Computed values

| crystal | space group | system | theory | lattice parameter along the a axis [angstrom] | cell parameter along the c axis [angstrom] | ρ [g/cm3] | average nearest-neighbor distance ⟨dNN⟩ [angstrom] | shortest N–X distance (X in the first shell) [angstrom] | longest N–neighbour distance in the first coordination sphere [angstrom] | measured |
|---|---|---|---|---|---|---|---|---|---|---|
| alpha-LiH2N | I-4, No. 82 | at p = 2 GPa | PBEsol | 4.783 | 10.06 | 1.325 | 1.284 | 1.030 | 1.032 | LiH2N (tetragonal, I-4) at ambient pressure: a = 5.016, c = 10.22 Å, density 1.18 g/cm³ |